Simulation summary

tetragonal La$_{2}$CaS$_{4}$ in I$\bar{4}$2d / GGA-PBEsol / mean atomic volume: 22 Å^3/atom